Simulation summary

We ran DFT-PBEsol on neutral Ti_Cu in Ti2CuAl in Pmmm (32-atom cell, chemical potentials of the pure elements) and found that its energy of formation is 0.57 eV.
We ran optB88-vdW on neutral Al_Zn in Mg5Zn4Al4 in P-1 (supercell of 26 atoms) and found that its electronic DOS in a window of about ±0.4 eV centered on the Fermi energy is 0.394 states/eV per atom.
We ran MS0 on Hf3VAl2C2 in P3m1 and found that its electronic DOS in a window of about ±0.4 eV centered on the Fermi energy is 0.415 states/eV per atom.
When neutral v_Y (site 2 of 3) in Y5RuIn4 in P4/mmm (40-atom cell, chemical potentials of the pure elements) is calculated with DFT-PBEsol, the energy of formation is 1.70 eV.